Calculated properties

Crystal, System, Method, Remark, Result
amorphous Ga-Zn oxide (Ga:Zn = 1:1), "O atom (neighbours Ga at 1.87 Å (which has 4 O), Ga at 1.88 Å (4 O), Ga at 2.07 Å (5 O)), defect-free, quenched sample 4, 1 eV broadening, energy scale calibrated to ZnO's measured peak", LAK with a full core hole on r²SCAN geometries, such values missed their lab check; a learned potential made the glass, onset energy of the oxygen K-edge NEXAFS spectrum at the 0.25 Mb level 532.83 eV; centroid energy of the O K-edge absorption spectrum between 528 and 548 eV 538.44 eV; position of the only O K-edge absorption peak 534.9 eV
amorphous In-Ga-O with In:Ga = 1:1, "O atom (neighbours Ga at 1.90 Å (which has 3 O), In at 2.10 Å (6 O), In at 2.17 Å (6 O); 2.13 Å from the defect) at an O vacancy (charge 0; the missing O was bonded to 1 In and 2 Ga; nearest metals Ga at 1.5 Å, Ga at 1.7 Å, In at 2.3 Å, In at 3.5 Å and In at 3.6 Å), 1 eV smearing, energy calibration from the experimental ZnO peak position", r²SCAN with half a core hole, such values missed their lab check; a learned potential made the glass, "onset energy of the oxygen K-edge NEXAFS spectrum at the 0.25 Mb level 530.90 eV; centroid energy of the O K-edge absorption spectrum between 528 and 548 eV 538.56 eV; photon energy of the 1st of 4 absorption maxima at the oxygen K edge 533.0 eV; position of the 2nd of 4 oxygen K-edge absorption peaks 537.1 eV; energy of the 3rd of 4 peaks in the O K-edge XAS spectrum 539.8 eV; X-ray absorption peak energy E_p (O K edge, 4th of 4 peaks) 544.8 eV"
amorphous InGaZnO4 (cooled at 270 K/ps), "O atom (neighbours Zn at 2.05 Å (which has 4 O), In at 2.13 Å (5 O), In at 2.14 Å (5 O), In at 2.24 Å (5 O)), defect-free, quenched sample 8, 1 eV broadening, energy scale calibrated to ZnO's measured peak", LAK with a full core hole on r²SCAN geometries, such values missed their lab check; a learned potential made the glass, onset energy of the oxygen K-edge NEXAFS spectrum at the 0.25 Mb level 531.87 eV; centroid energy of the O K-edge absorption spectrum between 528 and 548 eV 537.98 eV; photon energy of the 1st of 3 absorption maxima at the oxygen K edge 533.2 eV; position of the 2nd of 3 oxygen K-edge absorption peaks 538.2 eV; energy of the 3rd of 3 peaks in the O K-edge XAS spectrum 542.7 eV
a-In–Ga–Zn–O with cation ratio In:Ga:Zn = 1:1:4, "O atom (neighbours Ga at 1.85 Å (which has 4 O), Zn at 1.89 Å (4 O), Zn at 1.92 Å (4 O)), quenched, defect-free, sample ID 5, 1 eV broadening applied, energy calibrant: measured ZnO peak", r²SCAN with a full core hole, such values missed their lab check; a learned potential made the glass, onset energy of the oxygen K-edge NEXAFS spectrum at the 0.25 Mb level 532.29 eV; centroid energy of the O K-edge absorption spectrum between 528 and 548 eV 538.71 eV; photon energy of the 1st of 3 absorption maxima at the oxygen K edge 535.7 eV; position of the 2nd of 3 oxygen K-edge absorption peaks 543.6 eV; energy of the 3rd of 3 peaks in the O K-edge XAS spectrum 546.5 eV
amorphous In-Ga oxide (In:Ga = 1:2), "O atom (neighbours Ga at 1.91 Å (which has 4 O), Ga at 1.91 Å (5 O), In at 2.12 Å (6 O), In at 2.58 Å (6 O)), defect-free, quenched sample 4, 1 eV broadening, energy scale calibrated to ZnO's measured peak", LAK with a full core hole on r²SCAN geometries, such values missed their lab check; a learned potential made the glass, onset energy of the oxygen K-edge NEXAFS spectrum at the 0.25 Mb level 532.54 eV; centroid energy of the O K-edge absorption spectrum between 528 and 548 eV 538.58 eV; photon energy of the 1st of 3 absorption maxima at the oxygen K edge 534.5 eV; position of the 2nd of 3 oxygen K-edge absorption peaks 537.2 eV; energy of the 3rd of 3 peaks in the O K-edge XAS spectrum 539.5 eV
a-In–Ga–Zn–O with cation ratio In:Ga:Zn = 1:3:2, "O atom (neighbours Zn at 1.93 Å (which has 5 O), Ga at 1.94 Å (3 O), Zn at 2.10 Å (4 O), Zn at 2.10 Å (4 O); 3.27 Å from the defect) at an O vacancy (charge 0; the missing O was bonded to 2 Ga and 2 Zn; nearest metals Zn at 1.5 Å, Ga at 1.5 Å, Zn at 2.3 Å, Ga at 2.3 Å and Ga at 3.5 Å), 1 eV smearing, energy calibration from the experimental ZnO peak position", LAK with a full core hole on r²SCAN geometries, such values missed their lab check; a learned potential made the glass, onset energy of the oxygen K-edge NEXAFS spectrum at the 0.25 Mb level 532.03 eV; centroid energy of the O K-edge absorption spectrum between 528 and 548 eV 538.56 eV; photon energy of the 1st of 2 absorption maxima at the oxygen K edge 534.9 eV; position of the 2nd of 2 oxygen K-edge absorption peaks 544.2 eV
a-In–Ga–Zn–O with cation ratio In:Ga:Zn = 1:1:2, "O atom (neighbours Ga at 1.82 Å (which has 4 O), Zn at 1.93 Å (4 O), In at 2.04 Å (5 O)), quenched, defect-free, sample ID 5, 1 eV broadening applied, energy calibrant: measured ZnO peak", LAK with a full core hole on r²SCAN geometries, such values missed their lab check; a learned potential made the glass, onset energy of the oxygen K-edge NEXAFS spectrum at the 0.25 Mb level 531.91 eV; centroid energy of the O K-edge absorption spectrum between 528 and 548 eV 538.75 eV; photon energy of the 1st of 3 absorption maxima at the oxygen K edge 533.9 eV; position of the 2nd of 3 oxygen K-edge absorption peaks 536.8 eV; energy of the 3rd of 3 peaks in the O K-edge XAS spectrum 540.7 eV
a-In–Ga–Zn–O with cation ratio In:Ga:Zn = 1:4:1, "O atom (neighbours Ga at 1.82 Å (which has 4 O), Ga at 1.98 Å (5 O), In at 2.22 Å (5 O)), quenched, defect-free, sample ID 7, 1 eV broadening applied, energy calibrant: measured ZnO peak", LAK with a full core hole on r²SCAN geometries, such values missed their lab check; a learned potential made the glass, onset energy of the oxygen K-edge NEXAFS spectrum at the 0.25 Mb level 531.95 eV; centroid energy of the O K-edge absorption spectrum between 528 and 548 eV 538.63 eV; photon energy of the 1st of 3 absorption maxima at the oxygen K edge 533.6 eV; position of the 2nd of 3 oxygen K-edge absorption peaks 538.5 eV; energy of the 3rd of 3 peaks in the O K-edge XAS spectrum 545.0 eV
amorphous In-Ga-Zn oxide (In:Ga:Zn = 2:3:1), "O atom (neighbours Ga at 1.80 Å (which has 4 O), Ga at 1.85 Å (4 O), In at 2.28 Å (5 O); 3.38 Å from the defect) at an O vacancy (charge +2; the missing O was bonded to 1 In and 2 Ga; nearest metals Ga at 2.4 Å, In at 2.5 Å, Ga at 3.4 Å, In at 3.4 Å and Ga at 3.4 Å), 1 eV broadening, energy scale calibrated to ZnO's measured peak", r²SCAN with half a core hole, such values missed their lab check; a learned potential made the glass; includes a lasting rearrangement of the glass, onset energy of the oxygen K-edge NEXAFS spectrum at the 0.25 Mb level 532.07 eV; centroid energy of the O K-edge absorption spectrum between 528 and 548 eV 539.02 eV; photon energy of the 1st of 3 absorption maxima at the oxygen K edge 533.9 eV; position of the 2nd of 3 oxygen K-edge absorption peaks 539.3 eV; energy of the 3rd of 3 peaks in the O K-edge XAS spectrum 545.0 eV
a-In–Ga–Zn–O with cation ratio In:Ga:Zn = 2:1:3, "O atom (neighbours Zn at 1.83 Å (which has 3 O), Zn at 1.96 Å (4 O), Zn at 2.02 Å (4 O), In at 2.40 Å (6 O); 2.82 Å from the defect) at an O vacancy (charge +2; the missing O was bonded to 1 Ga and 3 Zn; nearest metals Zn at 2.2 Å, Ga at 2.2 Å, Zn at 2.2 Å, Zn at 2.6 Å and Ga at 3.2 Å), 1 eV smearing, energy calibration from the experimental ZnO peak position", LAK with a full core hole on r²SCAN geometries, such values missed their lab check; a learned potential made the glass; includes a lasting rearrangement of the glass, "onset energy of the oxygen K-edge NEXAFS spectrum at the 0.25 Mb level 531.50 eV; centroid energy of the O K-edge absorption spectrum between 528 and 548 eV 538.47 eV; photon energy of the 1st of 6 absorption maxima at the oxygen K edge 532.8 eV; position of the 2nd of 6 oxygen K-edge absorption peaks 534.2 eV; energy of the 3rd of 6 peaks in the O K-edge XAS spectrum 535.5 eV; X-ray absorption peak energy E_p (O K edge, 4th of 6 peaks) 541.2 eV"
amorphous In-Ga-Zn oxide (In:Ga:Zn = 1:2:1), "O atom (neighbours Ga at 1.82 Å (which has 4 O), Zn at 1.97 Å (4 O), In at 2.05 Å (5 O)), defect-free, quenched sample 6, 1 eV broadening, energy scale calibrated to ZnO's measured peak", r²SCAN with a full core hole, such values missed their lab check; a learned potential made the glass, onset energy of the oxygen K-edge NEXAFS spectrum at the 0.25 Mb level 531.72 eV; centroid energy of the O K-edge absorption spectrum between 528 and 548 eV 538.59 eV; photon energy of the 1st of 2 absorption maxima at the oxygen K edge 534.5 eV; position of the 2nd of 2 oxygen K-edge absorption peaks 539.3 eV
amorphous In-Ga-Zn oxide (In:Ga:Zn = 3:1:1), hydroxyl's O at interstitial H (charge +1), LAK with a full core hole on r²SCAN geometries, such values missed their lab check; a learned potential made the glass; some sites aren't minima in HSE06; some sites include a lasting rearrangement of the glass, "O K-edge onset (σ = 0.25 Mb, 1 eV broadening, calibrated to expt. ZnO peak, avg. of 32 sites) 533.33 eV; O K-edge onset (σ = 0.25 Mb, 1 eV broadening, calibrated to expt. ZnO peak, min. of 32 sites) 532.31 eV; maximum O K-edge absorption onset over 32 sites (cross-section threshold 0.25 Mb, 1 eV broadening, calibrated to the measured ZnO peak) 534.08 eV; standard deviation (1σ) of the O K-edge absorption onset over 32 sites 0.40 eV; site-averaged oxygen K-edge X-ray absorption onset for the 5 atoms bound to 2 indium and 1 zinc (taken at 0.25 Mb after 1 eV broadening and calibration to the experimental peak of ZnO) 533.30 eV; O K-edge XAS onset energy averaged over the 13 sites coordinated by 3 In (at a cross section of 0.25 Mb, broadened by 1 eV, aligned to the experimental ZnO peak) 533.28 eV"
amorphous In-Zn-O with In:Zn = 1:5, O atom (of those within 4 Å) whose 1s level changes most at an O vacancy (charge 0), r²SCAN with a full core hole, such values missed their lab check; a learned potential made the glass; some sites may ionize in a larger cell; some sites include a lasting rearrangement of the glass, "O K-edge onset (σ = 0.25 Mb, 1 eV broadening, calibrated to expt. ZnO peak, avg. of 24 sites) 531.57 eV; O K-edge onset (σ = 0.25 Mb, 1 eV broadening, calibrated to expt. ZnO peak, min. of 24 sites) 530.42 eV; maximum O K-edge absorption onset over 24 sites (cross-section threshold 0.25 Mb, 1 eV broadening, calibrated to the measured ZnO peak) 532.14 eV; standard deviation (1σ) of the O K-edge absorption onset over 24 sites 0.44 eV; site-averaged oxygen K-edge X-ray absorption onset for the 9 atoms bound to 1 indium and 3 zinc (taken at 0.25 Mb after 1 eV broadening and calibration to the experimental peak of ZnO) 531.54 eV; O K-edge XAS onset energy averaged over the 8 sites coordinated by 4 Zn (at a cross section of 0.25 Mb, broadened by 1 eV, aligned to the experimental ZnO peak) 531.78 eV"
amorphous In-Ga-O with In:Ga = 3:1, "O atom (neighbours In at 2.12 Å (which has 5 O), In at 2.15 Å (5 O), In at 2.21 Å (5 O), In at 2.58 Å (7 O)), quenched, defect-free, sample ID 5, 1 eV broadening applied, energy calibrant: measured ZnO peak", LAK with a full core hole on r²SCAN geometries, such values missed their lab check; a learned potential made the glass, "onset energy of the oxygen K-edge NEXAFS spectrum at the 0.25 Mb level 530.85 eV; centroid energy of the O K-edge absorption spectrum between 528 and 548 eV 538.05 eV; photon energy of the 1st of 4 absorption maxima at the oxygen K edge 532.2 eV; position of the 2nd of 4 oxygen K-edge absorption peaks 536.7 eV; energy of the 3rd of 4 peaks in the O K-edge XAS spectrum 540.5 eV; X-ray absorption peak energy E_p (O K edge, 4th of 4 peaks) 543.8 eV"
amorphous In-Ga-O with In:Ga = 1:5, "O atom (neighbours Ga at 1.83 Å (which has 5 O), Ga at 1.92 Å (5 O), In at 2.16 Å (6 O)), quenched, defect-free, sample ID 4, 1 eV broadening applied, energy calibrant: measured ZnO peak", r²SCAN with a full core hole, such values missed their lab check; a learned potential made the glass, onset energy of the oxygen K-edge NEXAFS spectrum at the 0.25 Mb level 532.37 eV; centroid energy of the O K-edge absorption spectrum between 528 and 548 eV 538.94 eV; photon energy of the 1st of 2 absorption maxima at the oxygen K edge 533.9 eV; position of the 2nd of 2 oxygen K-edge absorption peaks 539.6 eV
amorphous In-Zn-O with In:Zn = 1:2, "O atom (neighbours Zn at 1.93 Å (which has 4 O), Zn at 1.94 Å (4 O), Zn at 2.01 Å (5 O), Zn at 2.46 Å (4 O)), defect-free melt-quenched model 7, after rearrangement to a lower-energy configuration, 1 eV broadening, energies calibrated against the measured peak of ZnO", r²SCAN with a full core hole, such values missed their lab check; a learned potential made the glass, onset energy of the oxygen K-edge NEXAFS spectrum at the 0.25 Mb level 531.64 eV; centroid energy of the O K-edge absorption spectrum between 528 and 548 eV 538.61 eV; photon energy of the 1st of 2 absorption maxima at the oxygen K edge 533.5 eV; position of the 2nd of 2 oxygen K-edge absorption peaks 544.4 eV
amorphous Ga2O3, "O atom (neighbours Ga at 1.84 Å (which has 4 O), Ga at 1.87 Å (5 O), Ga at 2.06 Å (5 O)), quenched, defect-free, sample ID 7, 1 eV broadening applied, energy calibrant: measured ZnO peak", r²SCAN with half a core hole, such values missed their lab check; a learned potential made the glass, onset energy of the oxygen K-edge NEXAFS spectrum at the 0.25 Mb level 532.53 eV; centroid energy of the O K-edge absorption spectrum between 528 and 548 eV 539.31 eV; position of the only O K-edge absorption peak 539.4 eV
amorphous In-Zn-O with In:Zn = 1:1, "O atom (neighbours Zn at 1.89 Å (which has 4 O), Zn at 1.96 Å (5 O), In at 2.06 Å (5 O)), quenched, defect-free, sample ID 5, 1 eV broadening applied, energy calibrant: measured ZnO peak", r²SCAN with a full core hole, such values missed their lab check; a learned potential made the glass, "onset energy of the oxygen K-edge NEXAFS spectrum at the 0.25 Mb level 531.27 eV; centroid energy of the O K-edge absorption spectrum between 528 and 548 eV 538.59 eV; photon energy of the 1st of 4 absorption maxima at the oxygen K edge 533.7 eV; position of the 2nd of 4 oxygen K-edge absorption peaks 536.4 eV; energy of the 3rd of 4 peaks in the O K-edge XAS spectrum 542.4 eV; X-ray absorption peak energy E_p (O K edge, 4th of 4 peaks) 547.0 eV"
amorphous Ga-Zn-O with Ga:Zn = 2:1, "O atom (neighbours Ga at 1.91 Å (which has 3 O), Zn at 1.94 Å (4 O), Zn at 2.11 Å (4 O), Zn at 2.13 Å (4 O); 2.37 Å from the defect) at an O vacancy (charge 0; the missing O was bonded to 2 Ga and 1 Zn; nearest metals Ga at 1.4 Å, Ga at 1.5 Å, Zn at 2.1 Å, Zn at 3.1 Å and Ga at 3.1 Å), 1 eV smearing, energy calibration from the experimental ZnO peak position", r²SCAN with half a core hole, such values missed their lab check; a learned potential made the glass, onset energy of the oxygen K-edge NEXAFS spectrum at the 0.25 Mb level 531.91 eV; centroid energy of the O K-edge absorption spectrum between 528 and 548 eV 538.85 eV; photon energy of the 1st of 2 absorption maxima at the oxygen K edge 535.8 eV; position of the 2nd of 2 oxygen K-edge absorption peaks 545.9 eV
a-In–Ga–Zn–O with cation ratio In:Ga:Zn = 10:1:1, "O atom (neighbours In at 2.06 Å (which has 5 O), In at 2.10 Å (5 O), In at 2.17 Å (5 O); 2.54 Å from the defect) at an O vacancy (charge 0; the missing O was bonded to 3 In and 1 Ga; nearest metals Ga at 1.5 Å, In at 2.2 Å, In at 2.2 Å, In at 2.8 Å and In at 3.6 Å), 1 eV smearing, energy calibration from the experimental ZnO peak position", r²SCAN with a full core hole, such values missed their lab check; a learned potential made the glass; the structure isn't a minimum in HSE06; includes a lasting rearrangement of the glass, onset energy of the oxygen K-edge NEXAFS spectrum at the 0.25 Mb level 530.70 eV; centroid energy of the O K-edge absorption spectrum between 528 and 548 eV 537.99 eV; photon energy of the 1st of 3 absorption maxima at the oxygen K edge 532.2 eV; position of the 2nd of 3 oxygen K-edge absorption peaks 535.7 eV; energy of the 3rd of 3 peaks in the O K-edge XAS spectrum 539.5 eV
amorphous In-Zn-O with In:Zn = 1:3, "O atom (of a hydroxyl; neighbours Zn at 2.01 Å (which has 4 O), In at 2.10 Å (5 O), In at 2.54 Å (6 O); H at 0.997 Å; 1.0 Å from the defect) at interstitial H (charge +1; as a hydroxyl; nearest metals Zn at 2.3 Å, Zn at 2.5 Å, In at 2.8 Å, In at 2.8 Å and In at 3.0 Å), 1 eV smearing, energy calibration from the experimental ZnO peak position", r²SCAN with half a core hole, such values missed their lab check; a learned potential made the glass; includes a lasting rearrangement of the glass, "onset energy of the oxygen K-edge NEXAFS spectrum at the 0.25 Mb level 533.01 eV; centroid energy of the O K-edge absorption spectrum between 528 and 548 eV 540.03 eV; photon energy of the 1st of 4 absorption maxima at the oxygen K edge 534.8 eV; position of the 2nd of 4 oxygen K-edge absorption peaks 537.7 eV; energy of the 3rd of 4 peaks in the O K-edge XAS spectrum 539.5 eV; X-ray absorption peak energy E_p (O K edge, 4th of 4 peaks) 541.9 eV"
a-In–Ga–Zn–O with cation ratio In:Ga:Zn = 2:1:1, "O atom (of a hydroxyl; neighbours In at 2.12 Å (which has 6 O), In at 2.12 Å (6 O); H at 0.966 Å; 0.97 Å from the defect) at interstitial H (charge +1; as a hydroxyl; nearest metals In at 2.5 Å, In at 2.5 Å, Ga at 2.5 Å, Ga at 2.5 Å and In at 2.9 Å), 1 eV smearing, energy calibration from the experimental ZnO peak position", r²SCAN with half a core hole, such values missed their lab check; a learned potential made the glass, onset energy of the oxygen K-edge NEXAFS spectrum at the 0.25 Mb level 534.00 eV; centroid energy of the O K-edge absorption spectrum between 528 and 548 eV 540.00 eV; photon energy of the 1st of 2 absorption maxima at the oxygen K edge 536.5 eV; position of the 2nd of 2 oxygen K-edge absorption peaks 541.1 eV
amorphous In-Zn oxide (In:Zn = 5:1), "O atom (neighbours In at 2.06 Å (which has 5 O), In at 2.07 Å (6 O), In at 2.15 Å (6 O)), defect-free, quenched sample 7, 1 eV broadening, energy scale calibrated to ZnO's measured peak", r²SCAN with half a core hole, such values missed their lab check; a learned potential made the glass, onset energy of the oxygen K-edge NEXAFS spectrum at the 0.25 Mb level 531.26 eV; centroid energy of the O K-edge absorption spectrum between 528 and 548 eV 538.37 eV; photon energy of the 1st of 3 absorption maxima at the oxygen K edge 533.3 eV; position of the 2nd of 3 oxygen K-edge absorption peaks 536.7 eV; energy of the 3rd of 3 peaks in the O K-edge XAS spectrum 540.4 eV
amorphous In-Ga oxide (In:Ga = 2:1), "O atom (neighbours Ga at 1.92 Å (which has 5 O), In at 2.12 Å (6 O), In at 2.17 Å (5 O)), defect-free, quenched sample 7, 1 eV broadening, energy scale calibrated to ZnO's measured peak", r²SCAN with half a core hole, such values missed their lab check; a learned potential made the glass, "onset energy of the oxygen K-edge NEXAFS spectrum at the 0.25 Mb level 531.21 eV; centroid energy of the O K-edge absorption spectrum between 528 and 548 eV 538.79 eV; photon energy of the 1st of 4 absorption maxima at the oxygen K edge 533.5 eV; position of the 2nd of 4 oxygen K-edge absorption peaks 537.2 eV; energy of the 3rd of 4 peaks in the O K-edge XAS spectrum 540.9 eV; X-ray absorption peak energy E_p (O K edge, 4th of 4 peaks) 546.4 eV"
amorphous Ga-Zn oxide (Ga:Zn = 1:2), "O atom (neighbours Ga at 1.78 Å (which has 4 O), Ga at 1.80 Å (4 O), Zn at 2.44 Å (5 O)), defect-free, quenched sample 7, rearranged to a lower form, 1 eV broadening, energy scale calibrated to ZnO's measured peak", r²SCAN with half a core hole, such values missed their lab check; a learned potential made the glass, onset energy of the oxygen K-edge NEXAFS spectrum at the 0.25 Mb level 531.80 eV; centroid energy of the O K-edge absorption spectrum between 528 and 548 eV 538.92 eV; photon energy of the 1st of 2 absorption maxima at the oxygen K edge 536.5 eV; position of the 2nd of 2 oxygen K-edge absorption peaks 540.6 eV
a-In–Ga–Zn–O with cation ratio In:Ga:Zn = 4:2:3, "O atom (neighbours Ga at 1.80 Å (which has 4 O), Zn at 2.02 Å (5 O), In at 2.05 Å (5 O)), quenched, defect-free, sample ID 5, 1 eV broadening applied, energy calibrant: measured ZnO peak", LAK with a full core hole on r²SCAN geometries, such values missed their lab check; a learned potential made the glass, "onset energy of the oxygen K-edge NEXAFS spectrum at the 0.25 Mb level 531.27 eV; centroid energy of the O K-edge absorption spectrum between 528 and 548 eV 538.98 eV; photon energy of the 1st of 4 absorption maxima at the oxygen K edge 533.8 eV; position of the 2nd of 4 oxygen K-edge absorption peaks 536.1 eV; energy of the 3rd of 4 peaks in the O K-edge XAS spectrum 538.0 eV; X-ray absorption peak energy E_p (O K edge, 4th of 4 peaks) 540.7 eV"
amorphous Ga-Zn-O with Ga:Zn = 5:1, "O atom (neighbours Ga at 1.86 Å (which has 4 O), Ga at 1.89 Å (4 O), Ga at 1.98 Å (4 O); 1.81 Å from the defect) at an O vacancy (charge +2; the missing O was bonded to 3 Ga; nearest metals Ga at 1.8 Å, Ga at 2.4 Å, Ga at 2.6 Å, Ga at 2.9 Å and Ga at 3.3 Å), 1 eV smearing, energy calibration from the experimental ZnO peak position", r²SCAN with a full core hole, such values missed their lab check; a learned potential made the glass; includes a lasting rearrangement of the glass, onset energy of the oxygen K-edge NEXAFS spectrum at the 0.25 Mb level 532.84 eV; centroid energy of the O K-edge absorption spectrum between 528 and 548 eV 538.68 eV; photon energy of the 1st of 2 absorption maxima at the oxygen K edge 534.1 eV; position of the 2nd of 2 oxygen K-edge absorption peaks 544.6 eV
amorphous In-Zn-O with In:Zn = 2:1, "O atom (neighbours Zn at 1.93 Å (which has 4 O), Zn at 2.12 Å (4 O), In at 2.12 Å (5 O), In at 2.24 Å (6 O)), quenched, defect-free, sample ID 6, 1 eV broadening applied, energy calibrant: measured ZnO peak", r²SCAN with half a core hole, such values missed their lab check; a learned potential made the glass, onset energy of the oxygen K-edge NEXAFS spectrum at the 0.25 Mb level 531.59 eV; centroid energy of the O K-edge absorption spectrum between 528 and 548 eV 538.55 eV; photon energy of the 1st of 3 absorption maxima at the oxygen K edge 533.9 eV; position of the 2nd of 3 oxygen K-edge absorption peaks 536.8 eV; energy of the 3rd of 3 peaks in the O K-edge XAS spectrum 539.4 eV
amorphous Ga-Zn-O with Ga:Zn = 1:5, "mean spectrum of 8 random O atoms, quenched, defect-free, sample ID 5, 1 eV broadening applied, energy calibrant: measured ZnO peak", r²SCAN with half a core hole, such values missed their lab check; a learned potential made the glass, onset energy of the oxygen K-edge NEXAFS spectrum at the 0.25 Mb level 532.21 eV; centroid energy of the O K-edge absorption spectrum between 528 and 548 eV 538.99 eV; photon energy of the 1st of 2 absorption maxima at the oxygen K edge 535.3 eV; position of the 2nd of 2 oxygen K-edge absorption peaks 537.6 eV
a-In–Ga–Zn–O with cation ratio In:Ga:Zn = 3:2:1, "O atom (neighbours Ga at 1.84 Å (which has 4 O), In at 2.12 Å (5 O), In at 2.21 Å (6 O); 2.47 Å from the defect) at an O vacancy (charge 0; the missing O was bonded to 2 In and 2 Ga; nearest metals Ga at 1.7 Å, Ga at 1.8 Å, In at 2.0 Å, In at 2.4 Å and In at 3.5 Å), 1 eV smearing, energy calibration from the experimental ZnO peak position", r²SCAN with half a core hole, such values missed their lab check; a learned potential made the glass; includes a lasting rearrangement of the glass, onset energy of the oxygen K-edge NEXAFS spectrum at the 0.25 Mb level 531.59 eV; centroid energy of the O K-edge absorption spectrum between 528 and 548 eV 538.48 eV; photon energy of the 1st of 3 absorption maxima at the oxygen K edge 534.6 eV; position of the 2nd of 3 oxygen K-edge absorption peaks 537.8 eV; energy of the 3rd of 3 peaks in the O K-edge XAS spectrum 539.1 eV
amorphous In-Ga-Zn oxide (In:Ga:Zn = 2:1:2), O atom (of those within 4 Å) whose 1s level changes most at an O vacancy (charge +2), r²SCAN with a full core hole, such values missed their lab check; a learned potential made the glass; some sites include a lasting rearrangement of the glass, "site-averaged oxygen K-edge X-ray absorption onset for the 3 atoms bound to 2 indium and 2 zinc (taken at 0.25 Mb after 1 eV broadening and calibration to the experimental peak of ZnO) 531.43 eV; site-averaged oxygen K-edge X-ray absorption onset for the 3 atoms bound to 3 indium and 1 zinc (taken at 0.25 Mb after 1 eV broadening and calibration to the experimental peak of ZnO) 531.72 eV; mean O K-edge NEXAFS onset of the 4 sites having 1 In, 1 Ga and 1 Zn as bonded neighbours (threshold of 0.25 Mb, spectra broadened by 1 eV and calibrated to the experimental peak of ZnO) 531.70 eV; normalized first moment of the O K-edge absorption spectrum over 528–548 eV (1 eV broadening, calibrated to the measured ZnO peak, 31-site average) 538.44 eV; lowest O K-edge XAS centroid among 31 sites (528–548 eV window, 1 eV broadening, aligned to the experimental peak of ZnO) 538.04 eV; spectral centre of mass of the O K-edge absorption (528 to 548 eV, 1 eV smearing, calibrated using the measured peak of ZnO, maximum among 31 sites) 539.03 eV"
a-In–Ga–Zn–O with cation ratio In:Ga:Zn = 3:1:2, "O atom (neighbours Ga at 1.81 Å (which has 4 O), Zn at 2.00 Å (4 O), In at 2.22 Å (6 O)), quenched, defect-free, sample ID 5, 1 eV broadening applied, energy calibrant: measured ZnO peak", LAK with a full core hole on r²SCAN geometries, such values missed their lab check; a learned potential made the glass, "onset energy of the oxygen K-edge NEXAFS spectrum at the 0.25 Mb level 531.66 eV; centroid energy of the O K-edge absorption spectrum between 528 and 548 eV 538.70 eV; photon energy of the 1st of 4 absorption maxima at the oxygen K edge 533.2 eV; position of the 2nd of 4 oxygen K-edge absorption peaks 535.3 eV; energy of the 3rd of 4 peaks in the O K-edge XAS spectrum 537.7 eV; X-ray absorption peak energy E_p (O K edge, 4th of 4 peaks) 546.5 eV"